Simulation summary

* K2VBr6 (potassium vanadium bromide), slab cut parallel to the (111) plane, thickness: approx. 12 Å, indexing: ordered cell: HSE06 total magnetic moment per atom 0.11 μB/atom
* AgMnZrS4 (Imma): B1WC (remark: not the ground state) total magnetic moment per atom 0.57 μB/atom
* UBi2 (uranium dibismuthide) (P4/nmm, tetragonal), (101) surface plane, thickness t = 7.9 Å: rVV10 (remark: not the ground state; doubtful) total magnetic moment per atom 0.06 μB/atom
* intermetallic Fe6Mn2Co (R-3, rhombohedral): MS0 total magnetic moment per atom 1.88 μB/atom